DFT results

| crystal | space group | functional | remark | result |
|---|---|---|---|---|
| VO | Pmmn, No. 59 | r2SCAN+U | without scattering by spins | r2SCAN+U phonon thermal conductivity in the a direction at 300 K from Boltzmann transport theory 73.61 W/m·K; lattice thermal conductivity along the b axis at 300 K (BTE, r2SCAN+U) 62.34 W/m·K; lattice thermal conductivity along the c axis at 300 K (BTE, r2SCAN+U) 55.59 W/m·K; lattice thermal conductivity along the most conductive direction at 300 K (BTE, r2SCAN+U) 73.61 W/m·K; average lattice thermal conductivity of the isotopically pure crystal at 300 K (BTE, r2SCAN+U) 63.89 W/m·K |
| gamma-Cu$_{2}$V$_{2}$O$_{7}$ | - | r2SCAN+U | without scattering by spins | r2SCAN+U phonon thermal conductivity in the a direction at 300 K from Boltzmann transport theory 3.25 W/m·K; lattice thermal conductivity along the b axis at 300 K (BTE, r2SCAN+U) 2.23 W/m·K; lattice thermal conductivity along the c axis at 300 K (BTE, r2SCAN+U) 2.59 W/m·K; lattice thermal conductivity along the most conductive direction at 300 K (BTE, r2SCAN+U) 3.74 W/m·K; average lattice thermal conductivity of the isotopically pure crystal at 300 K (BTE, r2SCAN+U) 2.78 W/m·K |
| CoCrB$_{2}$O$_{6}$ | C2/c, No. 15 | r2SCAN+U | without scattering by spins | r2SCAN+U phonon thermal conductivity in the a direction at 300 K from Boltzmann transport theory 30.45 W/m·K; lattice thermal conductivity along the b axis at 300 K (BTE, r2SCAN+U) 32.76 W/m·K; lattice thermal conductivity along the c axis at 300 K (BTE, r2SCAN+U) 40.61 W/m·K; lattice thermal conductivity along the most conductive direction at 300 K (BTE, r2SCAN+U) 40.79 W/m·K; average lattice thermal conductivity of the isotopically pure crystal at 300 K (BTE, r2SCAN+U) 34.62 W/m·K |
| CaCo$_{3}$O(PO$_{4}$)$_{3}$ | P2$_{1}$/m, No. 11 | r2SCAN+U | without scattering by spins | r2SCAN+U phonon thermal conductivity in the a direction at 300 K from Boltzmann transport theory 1.48 W/m·K; lattice thermal conductivity along the b axis at 300 K (BTE, r2SCAN+U) 2.64 W/m·K; lattice thermal conductivity along the c axis at 300 K (BTE, r2SCAN+U) 1.75 W/m·K; lattice thermal conductivity along the most conductive direction at 300 K (BTE, r2SCAN+U) 2.64 W/m·K; average lattice thermal conductivity of the isotopically pure crystal at 300 K (BTE, r2SCAN+U) 1.96 W/m·K |
| Li$_{2}$Mn$_{2}$OF$_{6}$ | P$\bar{1}$, No. 2 | r2SCAN+U | without scattering by spins | r2SCAN+U phonon thermal conductivity in the a direction at 300 K from Boltzmann transport theory 2.07 W/m·K; lattice thermal conductivity along the b axis at 300 K (BTE, r2SCAN+U) 2.36 W/m·K; lattice thermal conductivity along the c axis at 300 K (BTE, r2SCAN+U) 2.04 W/m·K; lattice thermal conductivity along the most conductive direction at 300 K (BTE, r2SCAN+U) 2.61 W/m·K; average lattice thermal conductivity of the isotopically pure crystal at 300 K (BTE, r2SCAN+U) 2.30 W/m·K |
| WSi$_{2}$O$_{6}$ | C2/c, No. 15 | r2SCAN+U | without scattering by spins | r2SCAN+U phonon thermal conductivity in the a direction at 300 K from Boltzmann transport theory 5.46 W/m·K; lattice thermal conductivity along the b axis at 300 K (BTE, r2SCAN+U) 4.04 W/m·K; lattice thermal conductivity along the c axis at 300 K (BTE, r2SCAN+U) 7.79 W/m·K; lattice thermal conductivity along the most conductive direction at 300 K (BTE, r2SCAN+U) 7.79 W/m·K; average lattice thermal conductivity of the isotopically pure crystal at 300 K (BTE, r2SCAN+U) 5.68 W/m·K |
| CaVP$_{4}$O$_{12}$ | C2/c, No. 15 | r2SCAN+U | without scattering by spins | r2SCAN+U phonon thermal conductivity in the a direction at 300 K from Boltzmann transport theory 1.08 W/m·K; lattice thermal conductivity along the b axis at 300 K (BTE, r2SCAN+U) 1.29 W/m·K; lattice thermal conductivity along the c axis at 300 K (BTE, r2SCAN+U) 1.20 W/m·K; lattice thermal conductivity along the most conductive direction at 300 K (BTE, r2SCAN+U) 1.40 W/m·K; average lattice thermal conductivity of the isotopically pure crystal at 300 K (BTE, r2SCAN+U) 1.24 W/m·K |
| CuBe2CoO4 | R3m | r2SCAN+U | - | r2SCAN+U phonon thermal conductivity in the a direction at 300 K from Boltzmann transport theory 125.01 W/m·K; lattice thermal conductivity along the b axis at 300 K (BTE, r2SCAN+U) 125.01 W/m·K; lattice thermal conductivity along the c axis at 300 K (BTE, r2SCAN+U) 54.36 W/m·K; lattice thermal conductivity along the most conductive direction at 300 K (BTE, r2SCAN+U) 125.01 W/m·K; Λ$_{50}$ (r2SCAN+U phonon BTE, 300 K) 100.8 nm; average lattice thermal conductivity of the isotopically pure crystal at 300 K (BTE, r2SCAN+U) 104.33 W/m·K |